Pd₆MnNiS₈ (P2/m), +1% [100] uniaxial strain by DFT (r2SCAN) → lattice parameter a 6.450 Å, unit-cell parameter b 6.593 Å, unit-cell edge length c 6.498 Å, D_calc 6.065 g/cc, mean nearest-neighbor separation 2.308 Å, shortest bond length from Ni to its first coordination sphere 2.210 Å
WIrCo₂ (Cmcm), (010) plane strained biaxially by +1.6% by DFT (r2SCAN) → near-Fermi-level density of states (DOS, window half-width ≈ 0.2 eV) 0.492 states/eV per atom, spin polarization near EF 14.65 %, max. atomic spin moment ms 1.039 μ_B
CoSi2 (C2/m), on the lattice of CoGe2 by hybrid DFT (HSE06) → near-Fermi-level density of states (DOS, window half-width ≈ 0.2 eV) 0.322 states/eV per atom
ZrPt₆Ag (P4/mmm) by DFT (r2SCAN) → mean atomic volume 16 Å3/atom
CoPt₃Ti₃Al (C222) by EAM (force field) → lowest optical-branch frequency at the BZ center (negative for an imaginary mode) 58.45 cm-1
Co5PbGe (P4/mmm) by MACE-MPA-0 (machine-learned potential) → Voigt–Reuss–Hill shear modulus 18.85 GPa, Hill-averaged Young's modulus 54.31 GPa, elastic constant C11 202.2 GPa, elastic constant C12 100.9 GPa, elastic constant C13 149.9 GPa, elastic constant C33 157.3 GPa
Hf₃Zr₂C₄N (R3m), in the unit cell of Hf₃V₂C₄N by DFT (PBEsol) → near-Fermi-level density of states (DOS, window half-width ≈ 0.2 eV) 0.160 states/eV per atom
InGa₃P₂Sb₂ (Cmm2), ordered, space group Cmm2 by DFT (r2SCAN) → lattice parameter a 8.309 Å, unit-cell parameter b 8.363 Å, unit-cell edge length c 5.921 Å, D_calc 5.080 g/cc, mean nearest-neighbor separation 2.497 Å
Zn₃STe₂ (P3m1) by DFT (LDA) → theoretical direct band gap 0.153 eV
antiperovskite Sr3SnO (Pm-3m), -3% biaxial strain in the (001) plane by TPSS → E_strain 17.23 meV per atom, average in-plane normal stress (+ tensile, − compressive) -3.566 GPa
CuCdSn₄O₆ (Pm) by DFT (PBEsol) → near-Fermi-level density of states (DOS, window half-width ≈ 0.4 eV) 0.158 states/eV per atom, spin polarization near EF 2.54 %, max. atomic spin moment ms 0.093 μ_B
Fe₆SiGe (P4/mmm), opposite spins on successive (100) layers by DFT (r2SCAN) (remark: doubtful: it includes the strain energy of another functional's geometry) → ΔE relative to the FM-initialized calculation 198.8 meV per Fe atom